Task: estimate the RPBE//r2SCAN+rVV10 result for the etch step (*NH)(*O)SiF2 + HCl(g) → (*O)SiClF2···*NH2 (HCl adding across the Si-N back bond; once the site has reacted with 1 HF) on amorphous Si2N2O with 1.7 NH2, 3.4 OH and 3.4 NH per nm² (at the Si that starts bonded to F at 1.58, F at 1.60, O at 1.62 and N at 1.68 Å, 1.18 nm² cell) (remark: r2SCAN+rVV10 missed its lab check on barriers; a higher saddle may lie on the way; a proton is already shared or passed in the adsorbed state; its edge-sharing tetrahedra may be unusually reactive; one patch of a glass that a learned potential made; one site of one small amorphous model; other bonds change too; the saddle covers only a later part of the step; the surface is metastable, as it has a lower form).
Answer: activation barrier (from the adsorbed state) 0.84 eV

Q: What does LAK on r2SCAN geometries give for a Ga atom (bonded to 6 O; to 5 O without the defect; 3.04 Å from the defect) at an O vacancy (charge +2; the missing O was bonded to 1 In and 2 Ga; nearest metals Ga at 1.7 Å, Ga at 2.0 Å, In at 2.5 Å, Ga at 3.0 Å and Ga at 3.0 Å) in amorphous In-Ga oxide (In:Ga = 1:2) (remark: such values missed their lab check; a learned potential made the glass)?
A: The quadrupole coupling C_Q of ⁷¹Ga is 22.4 MHz.

Q: What does r2SCAN+rVV10 give for the etch step (*O)SiF3 + CHF3(g) → *OCHF2 + SiF4(g) (CHF3 breaking the last Si-O back bond; once the site has reacted with 2 HF) on a-SiO₂ with 4.1 F atoms/nm² (Si center with bond distances of 1.56, 1.57 and 1.57 Å to F and 1.60 Å to O before reaction, 1.60 Å bond cleaved, 1.45 nm² simulation cell) (remark: one patch of a glass that a learned potential made; one site of one small amorphous model; the surface is metastable, as it has a lower form)?
A: The zero-point correction to the activation barrier (from the adsorbed state) is -0.03 eV, the zero-point correction to the transition-state energy (relative to the separated reactants) is -0.02 eV, the zero-point correction to the adsorption energy before reaction is 0.02 eV and the zero-point correction to the reaction energy (from the separated reactants to the separated products) is 0.00 eV.

Q: What does PBEsol on HSE06 geometries give for a defect pair of a hydrogen interstitial and zirconium on the aluminum site (Hᵢ–Zr_{Al}) in alpha-alumina (charge -2, spin 1, about C3 symmetry, nucleus: Al with 1 H at 1.61 Å and 6 O at 1.88 to 2.15 Å, 3.4 Å from the atom with the most spin) (remark: not a gapped ground state in this method; the isotropic part lacks core polarization)?
A: The isotropic ²⁷Al hyperfine coupling a is -0.91 MHz and the axial ²⁷Al hyperfine coupling b (A∥ = a + 2b) is -0.01 MHz.

Task: estimate the rev-vdW-DF2 result for *MoF₆ → *MoF₅ + *F on NH*-precovered Mo(321), 10.8 NH* nm⁻² (slab cell with a surface area of 1.11 nm²) (remark: the layer rearranges into a higher form than its reference, and a lower one may exist; further bonds break past the saddle).
Answer: Mo-F distance in the transition state (breaking bond) 2.79 Å, magnitude of the transition state's imaginary frequency (rigid slab) 10 cm-1, net Bader charge on the adsorbate in the transition state -1.92 e and zero-point correction to the forward barrier 0.02 eV

Q: What does rev-vdW-DF2 give for SiH2Cl2 adsorbed on Si-terminated Mo3Si(110) precovered with 8.9 Cl per nm² (1.35 nm² cell) (remark: it may split as it lands)?
A: The net Bader charge on the adsorbate is 0.01 e, the work function change on adsorption is -0.05 eV and the highest harmonic wavenumber of the adsorbate is 2216 cm-1.

Q: What does rev-vdW-DF2 give for H₂ adsorbed on the Al-terminated RuAl(100) surface pre-covered by 5.6 I nm⁻² (slab cell with a surface area of 1.07 nm²) (remark: a stray imaginary mode, so a lower structure may lie near)?
A: The net Bader charge on the adsorbate is -0.01 e, the work function change on adsorption is -0.01 eV and the highest harmonic wavenumber of the adsorbate is 4271 cm-1.

Q: What does ωB97M-V//ωB97X-D3(BJ) give for gaseous SnF4(C2H4) (name: (ethylene)tetrafluorotin) (remark: not checked against measurements)?
A: The adiabatic electron affinity (the anion is in loosely held pieces) is 2.23 eV and the anion vertical detachment energy (the anion is in loosely held pieces) is 3.90 eV.

Q: What does PBEsol on r2SCAN geometries give for an Y atom inserted into amorphous TiB₂ (largest interstitial voids as initial sites, relaxed, arithmetic mean over sites) (remark: not checked against measurements; a learned potential made the glass; the glass settled further at some sites)?
A: The solution energy (against bulk Y) is -1.65 eV.

Task: estimate the HISS result for carbon substituting for oxygen near the interface of amorphous SiO₂ on amorphous InGaZnO₄ (within non-crystalline SiO₂, 1.2 Å from interface no. 1) (remark: one site in one model; one charge is only metastable; the same calculation in HSE06 missed its lab check).
Answer: transition level above valence band of amorphous InGaZnO4 (-1/-2) 4.71 eV

Task: estimate the DFT (r2SCAN) result for a Zn atom (neighbours O at 1.94, 1.94 and 2.03 Å; H at 1.76 Å; nearest metal In at 3.08 Å; 1.76 Å from the defect) at an O vacancy holding two H (charge +2; as one H on metal and a hydroxyl; the missing O was bonded to 2 In and 2 Zn; nearest metals Zn at 1.9 Å, In at 2.2 Å, In at 2.5 Å, Zn at 2.6 Å and Ga at 3.3 Å) in amorphous In-Ga-Zn oxide (In:Ga:Zn = 1:1:2) (remark: such values missed their lab check; a learned potential made the glass).
Answer: quadrupole coupling C_Q of ⁶⁷Zn -21.4 MHz and field-gradient asymmetry η 0.70

Task: estimate the binary-encounter-Bethe (BEB) theory on G0W0 levels//ωB97X-D3(BJ) result for gaseous WCl6 (name: tungsten hexachloride) (remark: not checked against measurements).
Answer: total electron-impact ionization cross section at 12 eV 0.302 Å², total electron-impact ionization cross section at 15 eV 3.48 Å², total electron-impact ionization cross section at 20 eV 9.94 Å², total electron-impact ionization cross section at 30 eV 18.2 Å², total electron-impact ionization cross section at 50 eV 24.4 Å² and total electron-impact ionization cross section at 70 eV 25.3 Å²

Q: What does LAK on r2SCAN geometries give for an O atom (bonded to 1 In and 3 Zn; 2.71 Å from the defect) at an O vacancy holding two H (charge 0; as two H on metals; the missing O was bonded to 1 In and 2 Zn; nearest metals Zn at 2.0 Å, In at 2.1 Å, Zn at 2.3 Å, In at 3.4 Å and In at 3.4 Å) in amorphous In-Zn oxide (In:Zn = 2:1) (remark: such values missed their lab check; a learned potential made the glass)?
A: The quadrupole coupling C_Q of ¹⁷O is -1.36 MHz.

Q: What does PBEsol ΔSCF on r2SCAN+rVV10 geometries give for a C atom (bonded to 3 H and N; one of 2 alike) of intact adsorbed SiMe3(NMe2) on bare monoclinic HfO2(001) (coverage 0.95 per nm²) (remark: its lab check passed, but had no case like this; the surface is metastable, as it has a lower form; a bond of the surface opens)?
A: The core-level C 1s binding energy (from the vacuum level of the adsorbate-free surface, calibrated to one measured line) is 291.34 eV.

Q: What does BEEF-vdW on rev-vdW-DF2 geometries give for an ordered monolayer of the phosphonic acid C18H39O3P (R-PO(OH)2 → RPO3* + H2, R = octadecyl) on pristine (111) facet of Ir (surface density 4.49 molecules per nm², 2 in each cell) (remark: this kind of calculation missed its lab check; such changes were mostly too negative)?
A: The change in work function on coating is -1.60 eV.

Q: What does DD-PBE0 on HSE06 geometries give for a defect pair of titanium on the aluminum site and calcium on the aluminum site (Ti_{Al}–Ca_{Al}) in aluminum nitride (charge +1, spin 1/2, about C1 symmetry, nucleus: Ca with 5 N at 2.16 to 2.84 Å, part of the defect, 2.21 Å from the atom with the most spin) (remark: the isotropic part lacks core polarization)?
A: The isotropic ⁴³Ca hyperfine coupling a is -17.1 MHz and the axial ⁴³Ca hyperfine coupling b (A∥ = a + 2b) is -8.58 MHz.

Task: estimate the r2SCAN+rVV10 result for OH on GaN(0001) where there are three F to every four outermost Ga atoms (intact molecule, surface coverage 0.95 nm^-2) (remark: a self-trapped state could be lower; the gap nearly closes, so it's sensitive to the cell and method; the slab has an unscreened polarization field; a bond of the surface opens).
Answer: shortest bond from adsorbate O to surface Ga 2.07 Å and largest change in O-H bond length on adsorption -0.008 Å

Q: What does ωB97M-V//ωB97X-D3(BJ) give for the gas-phase protolysis TiBr3I + HI → TiBr2I2 + HBr?
A: The Eckart tunneling factor at the highest transition state (100 °C) is 1.2, the Eckart tunneling factor at the highest transition state (200 °C) is 1.1, the Eckart tunneling factor at the highest transition state (300 °C) is 1.1 and the Eckart tunneling factor at the highest transition state (400 °C) is 1.1.

Q: What does r2SCAN ΔSCF give for a defect pair of phosphorus on the tellurium site and indium on the cadmium site (P_{Te}–In_{Cd}) in cadmium telluride (charge 0, atom: P with 1 In at 2.51 Å and 3 Cd at 2.55 Å, part of the defect) (remark: such values missed their lab check, which had only other elements)?
A: The core-level P 2p binding-energy shift (relative to P on Te's site at charge -1) is 0.65 eV, the initial-state part of the P 2p shift (relative to P on Te's site at charge -1) is 0.67 eV and the final-state (screening) part of the P 2p shift (relative to P on Te's site at charge -1) is -0.02 eV.

Task: estimate the HSE06 ΔSCF result for a Ga atom (bonded to 3 N at 1.95 to 2.00 Å; 1.9 Å from the defect's centre; 4.1 Å into the GaN from the interface at the N face (000-1) of GaN) at an N vacancy (charge 0; spin moment 1 μB; 3.6 Å into the GaN from the interface at the N face (000-1) of GaN) in a stack of Al₀.₂₅Ga₀.₇₅N/GaN(0001) with the Al₀.₂₅Ga₀.₇₅N coherently strained to the substrate (remark: atoms' shifts narrowly missed their lab check; one small model of the interface; the alloy is an ordered stand-in; the mean of any spin-split line; includes a move of the unpaired electrons, which photoemission may not show).
Answer: core-level Ga 2p binding-energy shift (relative to the mean line inside the GaN without the defect) -0.24 eV

Q: What does DFT (r2SCAN) give for magnesium on the silicon site (Mg_{Si}) in 4H-silicon carbide (4H polytype, charge 0, C3v symmetry, local vibrational mode: the 2nd highest of 3, mostly of atoms other than the defect's Mg, 2-fold degenerate, in a phonon gap)?
A: The share of the mode's kinetic energy (on a C 2.10 Å from the defect's Mg) is 0.29, the share of the mode's kinetic energy (on a C 2.11 Å from the defect's Mg) is 0.29, the share of the mode's kinetic energy (on the defect's Mg) is 0.04, the share of the mode's kinetic energy (on a nearby Si, the highest in share of 4 such) is 0.04, the share of the mode's kinetic energy (on a nearby Si, the 2nd highest in share of 4 such) is 0.04 and the share of the mode's kinetic energy (on a nearby Si, the 3rd highest in share of 4 such) is 0.04.

Q: What does LAK + Landauer transport give for S impurity at the bcc W Σ9 (114)[11̄0] symmetric tilt GB (interstitial site, solute coverage 4.69 atoms/nm²) (remark: the same calculation in r2SCAN missed its lab check on pure metals' clean boundaries; the solute changed the boundary's structure; may not be converged)?
A: The specific resistance added to the clean boundary's is 0.49 fΩ m², the specific resistance is 2.03 fΩ m², the mean electron reflection probability is 60.8 % and the Landauer conductance per area is 0.2994 ×10¹⁵ S/m².

Q: What does ωB97X-D3(BJ) give for the gas-phase ligand exchange W((CH3)3CN)2(N(CH3)2)2 + BH3 → WH((CH3)3CN)2(N(CH3)2) + BH2N(CH3)2?
A: The W-N distance (reacting bond in the first reactant) is 1.97 Å, the W-N Mayer bond order (reacting bond in the first reactant) is 1.06, the Hirshfeld charge on the W in the first reactant is 0.65 e, the B-H distance (reacting bond in the second reactant) is 1.20 Å, the B-H Mayer bond order (reacting bond in the second reactant) is 0.98 and the Hirshfeld charge on the B in the second reactant is 0.18 e.

Q: What does TASK on r2SCAN+rVV10 geometries give for a short-circuited Ru(0001)/HfO₂(111)/Ru(0001) capacitor with a polar Pca2_1 film (6 cation planes thick, hcp Ru strained to fit the film, abrupt single-domain model, polarization counted from cubic fluorite, with 1/2 O added and 1/2 H added for each outermost cation at its top interface) (remark: not checked against measurements)?
A: The difference between the polarities in the two interfaces' mean electron barrier (polarized up minus down) is -0.19 eV.